Calculated properties

ScNi (Cmcm)
functional: r2SCAN, from the Fermi surface
mean plasma frequency: 4.74 eV

BaIr2As2 (I4/mmm)
functional: r2SCAN+rVV10, from the Fermi surface
mean plasma frequency: 4.20 eV

Li2Sr3Ge3 (Cmcm)
functional: r2SCAN+rVV10, from the Fermi surface
mean plasma frequency: 2.27 eV

LuIrB2 (Pnma)
functional: r2SCAN, from the Fermi surface
mean plasma frequency: 1.69 eV

ZrMoSi (Pnma)
functional: r2SCAN, from the Fermi surface
mean plasma frequency: 2.96 eV

RhSn (P21/c)
functional: r2SCAN, from the Fermi surface
mean plasma frequency: 2.22 eV

HfTiRe2 (Fm-3m)
functional: PBE, from the Fermi surface
mean plasma frequency: 7.31 eV

Nd3ZrSb5 (P63/mcm)
functional: r2SCAN+rVV10, from the Fermi surface
mean plasma frequency: 3.29 eV

SrNi2Ge (P63/mmc)
functional: r2SCAN, from the Fermi surface
mean plasma frequency: 5.29 eV

Ta2FeH2 (I4/mmm)
functional: r2SCAN, from the Fermi surface
mean plasma frequency: 3.57 eV

ScNi3B2 (Imma)
functional: r2SCAN, from the Fermi surface
mean plasma frequency: 3.54 eV

LuNiBC (P4/nmm)
functional: r2SCAN, from the Fermi surface
mean plasma frequency: 3.42 eV

FeIr3 (Cmmm)
functional: r2SCAN, from the Fermi surface
mean plasma frequency: 5.86 eV

Ni3CdSnS2 (R-3m)
functional: r2SCAN, from the Fermi surface
mean plasma frequency: 2.25 eV

ScW2C (I4/mmm)
functional: r2SCAN, from the Fermi surface
mean plasma frequency: 4.67 eV

Ca2LaPd2 (R-3)
functional: r2SCAN, from the Fermi surface
mean plasma frequency: 1.91 eV